Computed values

1. dimerized Si(100)-(2×1) with one terminal Si-H bond per dimer atom, etch step (*Si)2(*SiH)SiH + HCl(g) → (*Si)2SiHCl + *SiH2 (HCl breaking the Si-Si dimer bond; doped with P; P in place of a subsurface Si, two bonds from the site), 1.18 nm² slab model: rev-vdW-DF2//r2SCAN+rVV10 (remark: not checked against measurements; a state is metallic, and so sensitive to the k-mesh; for very heavy doping, and the dopant's effect is uncertain by about 0.1 eV) E_rxn (product minus isolated reactants) -0.73 eV
2. N_O defect in a-Ga-Zn-O (Ga/Zn = 1/5), charge -1, as a nitride ion, with N bonded to Zn at 1.88 Å, Zn at 1.92 Å, Zn at 1.94 Å, Zn at 2.03 Å: r2SCAN (remark: a learned potential made the glass) largest harmonic vibrational wavenumber with only the defect atoms free to move 675 cm-1, Bader effective charge of that N -1.54 e
3. the aqueous equilibrium [Co(C2H7NO)(H2O)4]²⁺ + C2H7NO ⇌ [Co(C2H7NO)2(H2O)2]²⁺ + 2 H2O, ligand, in any protonation state: ethanolamine: r2SCAN-D4/SMD//B3LYP-D4 with 12 explicit outer waters (remark: the same calculation in ωB97M-V/SMD missed its lab check; the method's mean absolute error on like measurements is 1.9 log units) common logarithm of the equilibrium binding constant at 25 °C 5.3
4. bare monoclinic HfO2(-111), etch step PF3(g) → F (on 1 Hf) + PF2 (on 2 Hf and 1 O) (PF3 breaking its P-F bond), 1.31 nm² cell: r2SCAN+rVV10 ΔZPE of reaction (separated reactants → product) 0.03 eV